Na2PbNiO4 [P4122] by r2SCAN+U → bulk modulus B 111 GPa
monoclinic Hf2Zr2Os2PdPtSb4 [#5] by r2SCAN meta-GGA → bulk modulus B 152 GPa
rhombohedral InSbSi2Te6 [#146] by r2SCAN+rVV10 → bulk modulus B 25 GPa
Cs2CdGeS4 [Pca21] by r2SCAN+rVV10 → bulk modulus B 28 GPa
cubic Co2AlSi [#225] by r2SCAN meta-GGA → bulk modulus B 222 GPa
AcPaO4 [R-3m] by r2SCAN meta-GGA → bulk modulus B 179 GPa
cubic Lu2ZnS4 [#227] by r2SCAN+rVV10 → bulk modulus B 79 GPa
hexagonal Sc2InC [#194] by r2SCAN meta-GGA → bulk modulus B 90 GPa